compound  case  method  remark  surface segregation energy of a substitutional solute from bulk TiSi₂ onto the TiSi₂ fracture surface (< 0 when bound) [eV]
B substituting for Si at the metastable form of the coincidence interface of C54 TiSi2(001) with N-terminated TiN(111)  1.38 nm² per solute atom, 7:19 coincidence of surface unit cells, 4.2° in-plane rotation, strain in TiN of -3.1% and -3.6%, a-axis shortest and c-axis longest  r2SCAN  not checked against measurements; an idealized interface, with no sites tried inside the TiN; the clean interface may be only metastable; the fracture surfaces are metastable; may depend strongly on the coverage; the host has moments that may be an artifact; the conductor would break within itself first  -2.12